Computed values

o-hafnium dioxide (Pca21, no. 29), scandium replacing hafnium paired with tantalum replacing hafnium, charge +1, spin 1/2, about C1 symmetry, nucleus: O with 2 Hf at 2.02 to 2.12 Å and 1 Sc at 2.14 Å, 2.67 Å from the atom with the most spin by PBEsol on HSE06 geometries (remark: the electron may be partly the host's own; the sign means little, as η is near 1) -> ¹⁷O quadrupole coupling constant -0.73 MHz